crystal & symmetry & case & method & remark & isotropic ¹³C hyperfine coupling constant [MHz] & dipolar ¹³C hyperfine coupling constant T (A∥ = a$_{iso}$ + 2T) [MHz] & ∫(ρ↑ − ρ↓) dV over the atom's Voronoi cell [electrons] \\
\hline
4H-SiC & P6$_{3}$mc & Ti at an interstitial site, 4H polytype, charge +3, spin 1/2, about Cs symmetry, nucleus: C with 4 Si at 1.91 to 2.13 Å and 1 Ti at 1.96 Å, 1.96 Å from the atom with the most spin & PBEsol on HSE06 geometries & a mean over unlike nuclei or directions & -3.95 & -1.50 & 0.032 \\